PBEsol run on Cu2TeSe [P4mm, #99] finished: ω_log = 10.1 meV, London magnetic penetration depth of the defect-free crystal = 49 nm, intrinsic coherence length ξ0 = 994 nm, twice the first moment of the Eliashberg function α²F(ω) = 90 meV²
PBEsol run on Ti2Pd2Al [I4/mmm, #139] finished: ω_log = 14.1 meV, London magnetic penetration depth of the defect-free crystal = 50 nm, intrinsic coherence length ξ0 = 1899 nm, twice the first moment of the Eliashberg function α²F(ω) = 137 meV²
PBEsol run on RuZn3 [P63/mmc, #194] finished: ω_log = 12.1 meV, London magnetic penetration depth of the defect-free crystal = 49 nm, intrinsic coherence length ξ0 = 3700 nm, twice the first moment of the Eliashberg function α²F(ω) = 81 meV²
PBEsol run on PdTeSe [P213, #198] finished: ω_log = 11.6 meV, London magnetic penetration depth of the defect-free crystal = 94 nm, intrinsic coherence length ξ0 = 76 nm, superconducting gap anisotropy on the Fermi surface = 56 %, twice the first moment of the Eliashberg function α²F(ω) = 129 meV²
PBEsol run on Ta2Nb [I4/mmm, #139] finished: ω_log = 13.0 meV, London magnetic penetration depth of the defect-free crystal = 33 nm, intrinsic coherence length ξ0 = 44 nm, superconducting gap anisotropy on the Fermi surface = 23 %, twice the first moment of the Eliashberg function α²F(ω) = 232 meV²
PBEsol run on L21 Au2HfIn finished: ω_log = 6.8 meV, London magnetic penetration depth of the defect-free crystal = 42 nm, intrinsic coherence length ξ0 = 3137 nm, twice the first moment of the Eliashberg function α²F(ω) = 33 meV²
PBEsol run on NaGa2Ge2 [I4/mmm, #139] finished: ω_log = 8.4 meV, London magnetic penetration depth of the defect-free crystal = 45 nm, intrinsic coherence length ξ0 = 261 nm, superconducting gap anisotropy on the Fermi surface = 34 %, twice the first moment of the Eliashberg function α²F(ω) = 127 meV²
PBEsol run on SbSeS [P3m1, #156] finished: ω_log = 9.7 meV, London magnetic penetration depth of the defect-free crystal = 75 nm, intrinsic coherence length ξ0 = 26 nm, superconducting gap anisotropy on the Fermi surface = 37 %, twice the first moment of the Eliashberg function α²F(ω) = 220 meV²
PBEsol run on BaGaSi [P63/mmc] finished: ω_log = 7.0 meV, London magnetic penetration depth of the defect-free crystal = 81 nm, intrinsic coherence length ξ0 = 52 nm, superconducting gap anisotropy on the Fermi surface = 23 %, twice the first moment of the Eliashberg function α²F(ω) = 134 meV²
PBEsol run on rock-salt tin monophosphide [Fm-3m, #225] finished: ω_log = 20.6 meV, London magnetic penetration depth of the defect-free crystal = 27 nm, intrinsic coherence length ξ0 = 1473 nm, twice the first moment of the Eliashberg function α²F(ω) = 242 meV², thermodynamic critical field μ₀H_c(T = 0 K) = 6 mT
PBEsol run on AcAu [Pm-3m] finished: ω_log = 5.7 meV, London magnetic penetration depth of the defect-free crystal = 42 nm, intrinsic coherence length ξ0 = 592 nm, superconducting gap anisotropy on the Fermi surface = 17 %, twice the first moment of the Eliashberg function α²F(ω) = 28 meV²
PBEsol run on Li2HgCd [Fm-3m, #225] finished: ω_log = 8.9 meV, London magnetic penetration depth of the defect-free crystal = 30 nm, intrinsic coherence length ξ0 = 1414 nm, twice the first moment of the Eliashberg function α²F(ω) = 169 meV²
PBEsol run on LuHfAu4 [P4/mmm, #123] finished: ω_log = 9.6 meV, twice the first moment of the Eliashberg function α²F(ω) = 23 meV²
PBEsol run on ε-NiIn finished: ω_log = 15.2 meV, twice the first moment of the Eliashberg function α²F(ω) = 56 meV²
PBEsol run on anatase iridium dioxide [I41/amd, #141] finished: ω_log = 32.1 meV, London magnetic penetration depth of the defect-free crystal = 60 nm, intrinsic coherence length ξ0 = 1214 nm, twice the first moment of the Eliashberg function α²F(ω) = 721 meV²
PBEsol run on CeRh6Si4 [P-6m2, #187] finished: ω_log = 21.7 meV, twice the first moment of the Eliashberg function α²F(ω) = 101 meV²
PBEsol run on RhIrAl2 [Fm-3m, #225] finished: ω_log = 17.7 meV, twice the first moment of the Eliashberg function α²F(ω) = 116 meV²
PBEsol run on Mg3Ga2Al4 [P-62m] finished: ω_log = 15.8 meV, London magnetic penetration depth of the defect-free crystal = 40 nm, intrinsic coherence length ξ0 = 3647 nm, twice the first moment of the Eliashberg function α²F(ω) = 185 meV²
PBEsol run on Ti2Rh [I4/mmm, #139] finished: ω_log = 24.1 meV, twice the first moment of the Eliashberg function α²F(ω) = 120 meV²
PBEsol run on Ti2RuRh [Fm-3m, #225] finished: ω_log = 15.3 meV, London magnetic penetration depth of the defect-free crystal = 56 nm, intrinsic coherence length ξ0 = 56 nm, superconducting gap anisotropy on the Fermi surface = 55 %, twice the first moment of the Eliashberg function α²F(ω) = 241 meV²
PBEsol run on TaNb2C3 [P63/mmc, #194] finished: ω_log = 26.8 meV, London magnetic penetration depth of the defect-free crystal = 62 nm, intrinsic coherence length ξ0 = 37 nm, superconducting gap anisotropy on the Fermi surface = 24 %, twice the first moment of the Eliashberg function α²F(ω) = 1255 meV²
PBEsol run on CaPtSi3 [I4mm, #107] finished: ω_log = 20.0 meV, London magnetic penetration depth of the defect-free crystal = 50 nm, intrinsic coherence length ξ0 = 757 nm, twice the first moment of the Eliashberg function α²F(ω) = 337 meV²
PBEsol run on Ba2ZnAlGe2 [P-6m2, #187] finished: ω_log = 5.2 meV, London magnetic penetration depth of the defect-free crystal = 111 nm, intrinsic coherence length ξ0 = 36 nm, superconducting gap anisotropy on the Fermi surface = 85 %, twice the first moment of the Eliashberg function α²F(ω) = 121 meV²
PBEsol run on SrPt2B2C [I4/mmm, #139] finished: ω_log = 26.6 meV, twice the first moment of the Eliashberg function α²F(ω) = 471 meV²
PBEsol run on AcNiSn2 [Cmcm, #63] finished: ω_log = 10.2 meV, twice the first moment of the Eliashberg function α²F(ω) = 54 meV²
PBEsol run on Zr6CuBi2 [P-62m] finished: ω_log = 14.7 meV, London magnetic penetration depth of the defect-free crystal = 84 nm, intrinsic coherence length ξ0 = 1890 nm, twice the first moment of the Eliashberg function α²F(ω) = 109 meV²
PBEsol run on Rb2Nb4O5F2 [I4/mmm, #139] finished: ω_log = 28.9 meV, twice the first moment of the Eliashberg function α²F(ω) = 265 meV²
PBEsol run on Zr4Nb5WAl2 [Amm2, #38] finished: ω_log = 13.9 meV, London magnetic penetration depth of the defect-free crystal = 93 nm, intrinsic coherence length ξ0 = 8 nm, superconducting gap anisotropy on the Fermi surface = 53 %, twice the first moment of the Eliashberg function α²F(ω) = 334 meV²
PBEsol run on CuIn [P6/mmm, #191] finished: ω_log = 10.6 meV, twice the first moment of the Eliashberg function α²F(ω) = 60 meV²
PBEsol run on cubic Laves phase ytterbium dialuminide finished: ω_log = 17.6 meV, twice the first moment of the Eliashberg function α²F(ω) = 129 meV²
r2SCAN run on TiSi2-type titanium digermanide finished: ω_log = 20.4 meV, r2SCAN-calculated λ × mean-squared phonon energy = 167 meV²
PBEsol run on Mo2AlB [P63/mmc, #194] finished: ω_log = 25.5 meV, London magnetic penetration depth of the defect-free crystal = 50 nm, intrinsic coherence length ξ0 = 2289 nm, twice the first moment of the Eliashberg function α²F(ω) = 529 meV²